Task: estimate the r2SCAN + SOC result for monoclinic C11H14ClNO2 (P2_1, no. 4).
Answer: hole-band spin splitting 1 meV and spin-splitting energy ΔE (CB) 0.00 meV

Q: What does r2SCAN + SOC give for MgSn2Te3 (Fddd)?
A: The hole-band spin splitting is 0.00 meV, the spin-splitting parameter α of the valence band is 0.00 eV Å, the spin-splitting energy ΔE (CB) is 0.00 meV and the spin-splitting parameter α of the conduction band is 0.00 eV Å.

Q: What does r2SCAN + SOC give for orthorhombic Ba2 In1 La1 S5 (Cmc2_1, no. 36)?
A: The hole-band spin splitting is 0.00 meV, the spin-splitting energy ΔE (CB) is 0.00 meV and the spin-splitting parameter α of the conduction band is 0.05 eV Å.

Task: estimate the r2SCAN + SOC result for rhombohedral Cd1 O3 Pb1 (R-3, no. 148).
Answer: hole-band spin splitting 0.00 meV, spin-splitting parameter α of the valence band 0.00 eV Å, spin-splitting energy ΔE (CB) 0.00 meV and spin-splitting parameter α of the conduction band 0.00 eV Å